Computed values

Formula & Space group & System & Theory & Result \\
\hline
wakefieldite (yttrium vanadate) & - & (100)-oriented surface & the study of adsorption in HSE06 (starting from r2SCAN's structures) & adsorption energy E$_{ads}$ of OH calculated with the HSE06 hybrid functional 2.39 eV \\
Cu$_2$CdO$_4$ & I4$_1$/a & (211)-oriented surface & the study of adsorption in HSE06 (starting from r2SCAN's structures) & adsorption energy E$_{ads}$ of OH calculated with the HSE06 hybrid functional -0.52 eV \\
dysprosium orthoniobate (DyNbO$_4$) & C2/c & (010)-oriented surface & the study of adsorption in HSE06 (starting from r2SCAN's structures) & adsorption energy E$_{ads}$ of OH calculated with the HSE06 hybrid functional 2.25 eV \\
La$_2$AgAl$_3$ & R$\bar{3}$m & (0001)-oriented surface & the study of adsorption in HSE06 (starting from r2SCAN's structures) & adsorption energy E$_{ads}$ of OH calculated with the HSE06 hybrid functional -1.72 eV; HSE06 ΔE$_{ads}$(Cl) -2.46 eV; HSE06 adsorption energy difference E$_{ads}$(Cl) − E$_{ads}$(OH) -0.74 eV \\
FeAlO3 & R-3 & (0001) surface & the study of adsorption in HSE06 (starting from r2SCAN's structures) & adsorption energy E$_{ads}$ of OH calculated with the HSE06 hybrid functional 1.33 eV \\
In2Mo3O12 & Pbcn & (010) surface & the study of adsorption in HSE06 (starting from r2SCAN's structures) & adsorption energy E$_{ads}$ of OH calculated with the HSE06 hybrid functional 2.20 eV \\
(210)-oriented Zn$_{9}$Ni$_{2}$Sm surface & I4$_{1}$/amd & - & the study of adsorption in HSE06 (starting from r2SCAN's structures) & adsorption energy E$_{ads}$ of OH calculated with the HSE06 hybrid functional -1.40 eV; HSE06 ΔE$_{ads}$(Cl) -2.19 eV; HSE06 adsorption energy difference E$_{ads}$(Cl) − E$_{ads}$(OH) -0.798 eV \\
La2MgGeO6 & R-3 & (10-14) surface & the study of adsorption in HSE06 (starting from r2SCAN's structures) & adsorption energy E$_{ads}$ of OH calculated with the HSE06 hybrid functional 1.34 eV \\
huntite-type lanthanum ferroborate & - & (01$\bar{1}$2)-oriented surface & the study of adsorption in HSE06 (starting from r2SCAN's structures) & adsorption energy E$_{ads}$ of OH calculated with the HSE06 hybrid functional 1.56 eV \\
LaZn$_{11}$ & I4$_1$/amd & (210)-oriented surface & the study of adsorption in HSE06 (starting from r2SCAN's structures) & adsorption energy E$_{ads}$ of OH calculated with the HSE06 hybrid functional -0.90 eV; HSE06 ΔE$_{ads}$(Cl) -1.71 eV; HSE06 adsorption energy difference E$_{ads}$(Cl) − E$_{ads}$(OH) -0.815 eV \\
CaNbO$_4$ & P$\bar{1}$ & (110)-oriented surface & the study of adsorption in HSE06 (starting from r2SCAN's structures) & adsorption energy E$_{ads}$ of OH calculated with the HSE06 hybrid functional 0.87 eV \\
Zr$_5$TaC$_6$ & C2/m & (111)-oriented surface & the study of adsorption in HSE06 (starting from r2SCAN's structures) & adsorption energy E$_{ads}$ of OH calculated with the HSE06 hybrid functional -1.366 eV \\